Computed values

* pseudomorphic Al0.25Ga0.75N on GaN(0001), Al atom (bonded to 4 N at 1.89 to 1.91 Å; 3.9 Å from the defect's centre; 1.6 Å into the Al0.25Ga0.75N from the interface at the Ga face (0001) of GaN) at interstitial H (charge +1; 0.2 Å into the Al0.25Ga0.75N from the interface at the Ga face (0001) of GaN) in a stack: r2SCAN ΔSCF on HSE06 geometries (remark: atoms' shifts narrowly missed their lab check; one small model of the interface; the alloy is an ordered stand-in; the frozen core made Al's shifts 12% off in test molecules) ΔBE(Al 2p) vs. the interior average of defect-free Al₀.₂₅Ga₀.₇₅N 0.32 eV
* amorphous HfO₂ film on amorphous Al₂O₃, Al atom (bonded to 5 O at 1.80 to 2.00 Å; 2.6 Å from the defect's centre; 3.3 Å into the amorphous Al2O3 from the interface) at an O vacancy (charge +2; 3.1 Å into the amorphous Al2O3 from the interface) in a stack: PBEsol ΔSCF on HSE06 geometries (remark: atoms' shifts narrowly missed their lab check; one small model of the interface; atoms move off their sites; the defect has rebonded away from its first site; the frozen core made Al's shifts 12% off in test molecules) Al 2p binding energy shift with respect to the same atom without the defect 1.14 eV, Al 2p core-level shift in the initial-state approximation, with respect to the same atom in the absence of the defect 1.20 eV, final-state component of the Al 2p CLS vs. the same atom in the defect-free cell -0.06 eV